Crystal; Functional; Remark; HSE06 frequency of the most intense IR mode [cm⁻¹]
monoclinic SrBiO3; HSE06; with a line 94% as strong at 251 cm⁻¹; 431